{"formula": "Hg4SeTe3", "sg": "P-4m2", "xc": "PET-MAD-S 1.6 (machine-learned potential)", "Hill shear modulus [GPa]": 10.94, "modulus of elasticity (Hill average) [GPa]": 30.06, "elastic tensor component C11 [GPa]": 60.08, "elastic tensor component C12 [GPa]": 22.91, "elastic tensor component C13 [GPa]": 36.18, "elastic tensor component C33 [GPa]": 48.08}
{"formula": "TaCu2Al", "sg": "P4/mmm", "xc": "PET-OMAD-S (machine-learned potential)", "Hill shear modulus [GPa]": 62.36, "modulus of elasticity (Hill average) [GPa]": 164.3, "elastic tensor component C11 [GPa]": 202.1, "elastic tensor component C12 [GPa]": 131.3, "elastic tensor component C13 [GPa]": 126.7, "elastic tensor component C33 [GPa]": 179.7}
{"formula": "Sr3Ga4 intermetallic", "sg": "Immm", "xc": "PET-OMAD-S (machine-learned potential)", "Hill shear modulus [GPa]": 20.08, "modulus of elasticity (Hill average) [GPa]": 49.92, "Poisson's ratio (Voigt–Reuss–Hill average)": 0.243, "polycrystalline longitudinal sound velocity [km s⁻¹]": 3.586, "transverse sound velocity v_t of the polycrystalline aggregate [km s⁻¹]": 2.090, "Debye temperature (elastic) [K]": 227.4}
{"formula": "Co3Ag2Al intermetallic", "sg": "C2/m", "xc": "PET-OMat-S (machine-learned potential)", "Hill shear modulus [GPa]": 41.22, "modulus of elasticity (Hill average) [GPa]": 111.8, "Poisson's ratio (Voigt–Reuss–Hill average)": 0.356, "polycrystalline longitudinal sound velocity [km s⁻¹]": 4.681, "transverse sound velocity v_t of the polycrystalline aggregate [km s⁻¹]": 2.212, "Debye temperature (elastic) [K]": 309.1}
{"formula": "Ba2Ra4As3I3", "sg": "P-1", "xc": "GGA-PBEsol", "Hill shear modulus [GPa]": 13.31, "modulus of elasticity (Hill average) [GPa]": 33.99, "frequency of the highest optical mode at Γ in the computed cell [cm^-1]": 130.5, "mixing energy relative to Ra2AsI and Ba2AsI in the R-3m structure [meV per atom]": 2.701, "Poisson's ratio (Voigt–Reuss–Hill average)": 0.277, "polycrystalline longitudinal sound velocity [km s⁻¹]": 2.729}
{"formula": "Cu2CdSiS2Te2", "sg": "C2", "xc": "PET-OMat-S (machine-learned potential)", "Hill shear modulus [GPa]": 24.21, "modulus of elasticity (Hill average) [GPa]": 63.81, "Poisson's ratio (Voigt–Reuss–Hill average)": 0.318, "polycrystalline longitudinal sound velocity [km s⁻¹]": 4.200, "transverse sound velocity v_t of the polycrystalline aggregate [km s⁻¹]": 2.170, "Debye temperature (elastic) [K]": 251.8}
{"formula": "Ba2ZrGeO6", "sg": "Fm-3m", "xc": "GGA-PBEsol", "Hill shear modulus [GPa]": 103.3, "modulus of elasticity (Hill average) [GPa]": 258.1, "elastic tensor component C11 [GPa]": 292.0, "elastic tensor component C12 [GPa]": 111.3, "elastic tensor component C44 [GPa]": 113.0}
{"formula": "Sn5SeTe4", "sg": "R-3m", "xc": "SevenNet-0 (machine-learned potential)", "Hill shear modulus [GPa]": 22.10, "modulus of elasticity (Hill average) [GPa]": 56.39, "elastic tensor component C11 [GPa]": 70.40, "elastic tensor component C12 [GPa]": 22.70, "elastic tensor component C13 [GPa]": 33.45, "elastic tensor component C33 [GPa]": 56.92}
{"formula": "ScInN2", "sg": "Cmmm", "xc": "GGA-PBEsol", "Hill shear modulus [GPa]": 116.2, "modulus of elasticity (Hill average) [GPa]": 290.6, "Poisson's ratio (Voigt–Reuss–Hill average)": 0.250, "polycrystalline longitudinal sound velocity [km s⁻¹]": 7.307, "transverse sound velocity v_t of the polycrystalline aggregate [km s⁻¹]": 4.216}
{"formula": "InAlB2N4", "sg": "Pm", "xc": "PET-OMAD-S (machine-learned potential)", "Hill shear modulus [GPa]": 126.2, "modulus of elasticity (Hill average) [GPa]": 321.1, "Poisson's ratio (Voigt–Reuss–Hill average)": 0.272, "polycrystalline longitudinal sound velocity [km s⁻¹]": 8.921, "transverse sound velocity v_t of the polycrystalline aggregate [km s⁻¹]": 4.994, "Debye temperature (elastic) [K]": 795.6}
{"formula": "CrVO4-type AlPO4", "xc": "r²SCAN", "Hill shear modulus [GPa]": 105.7, "modulus of elasticity (Hill average) [GPa]": 252.5, "Poisson's ratio (Voigt–Reuss–Hill average)": 0.194, "polycrystalline longitudinal sound velocity [km s⁻¹]": 8.909, "transverse sound velocity v_t of the polycrystalline aggregate [km s⁻¹]": 5.487, "observed": "AlPO4 (α-quartz type, P3121): shear modulus 33.02 GPa (298 K, Hill average from single-crystal constants, ultrasonic pulse), Poisson's ratio 0.09 (298 K, Hill average from single-crystal constants, ultrasonic pulse), longitudinal speed of sound 5.29 km/s (298 K, Hill average from single-crystal constants, ultrasonic pulse), transverse speed of sound 3.55 km/s (298 K, Hill average from single-crystal constants, ultrasonic pulse)"}
{"formula": "Ga2Sb2TeS3Se2", "sg": "P1", "xc": "MACE-MPA-0 (machine-learned potential)", "Hill shear modulus [GPa]": 8.14, "modulus of elasticity (Hill average) [GPa]": 20.15, "Poisson's ratio (Voigt–Reuss–Hill average)": 0.237, "polycrystalline longitudinal sound velocity [km s⁻¹]": 2.417, "transverse sound velocity v_t of the polycrystalline aggregate [km s⁻¹]": 1.419, "Debye temperature (elastic) [K]": 148.4}
{"formula": "W2Mo4C5Si", "sg": "P3m1", "xc": "PET-OMat-S (machine-learned potential)", "Hill shear modulus [GPa]": 193.8, "modulus of elasticity (Hill average) [GPa]": 482.5, "elastic tensor component C11 [GPa]": 538.9, "elastic tensor component C12 [GPa]": 191.6, "elastic tensor component C13 [GPa]": 180.6, "elastic tensor component C33 [GPa]": 666.4}
{"formula": "Ti3Ta2NbMo3Al3", "sg": "Cmm2", "xc": "PET-OMAD-S (machine-learned potential)", "Hill shear modulus [GPa]": 71.93, "modulus of elasticity (Hill average) [GPa]": 187.2, "frequency of the highest optical mode at Γ in the computed cell [cm^-1]": 322.4, "mixing energy relative to TiNbMoAl and TiTaMoAl in the P4mm structure [meV per atom]": 0.326, "Poisson's ratio (Voigt–Reuss–Hill average)": 0.301, "polycrystalline longitudinal sound velocity [km s⁻¹]": 5.509}
{"formula": "niobium osmium arsenide (NbOsAs)", "sg": "F-43m", "xc": "GGA-PBEsol", "Hill shear modulus [GPa]": 73.54, "modulus of elasticity (Hill average) [GPa]": 197.7, "elastic tensor component C11 [GPa]": 290.7, "elastic tensor component C12 [GPa]": 172.5, "elastic tensor component C44 [GPa]": 85.09}
{"formula": "GaInAsSb", "sg": "Pmm2", "xc": "PET-OMAD-S (machine-learned potential)", "Hill shear modulus [GPa]": 24.64, "modulus of elasticity (Hill average) [GPa]": 63.46, "Poisson's ratio (Voigt–Reuss–Hill average)": 0.288, "empirical-model Hv [GPa]": 3.720, "polycrystalline longitudinal sound velocity [km s⁻¹]": 3.850, "transverse sound velocity v_t of the polycrystalline aggregate [km s⁻¹]": 2.101}